Calculated properties

Formula  Space group  Theory  Calculated band gap [eV]
CaAu₂GeS₂Se₂  C2  TASK  2.18
ZrC₁₂  Fm-3m  DFT (LDA)  0.00
Pd₃Al  I4/mmm  N12-SX  0.00
Rh₆CoPt  Cmmm  DFT-HSE06  0.00
Cs₄KCuO₂S  P4/mmm  DFT-HSE06  2.18
Au₂CuIn  I4/mmm  HISS  0.00
InGaAl₄P₂As₄  C2/m  mBEEF  0.00
ScGeNO₂  Imma  M05  3.49